DFT results

| Crystal | Symmetry | Functional | Remark | Density of states within about 0.4 eV of the Fermi level [states/eV per atom] |
|---|---|---|---|---|
| Nb3SnS8 | No. 44 | optB86b-vdW | doubtful | 0.567 |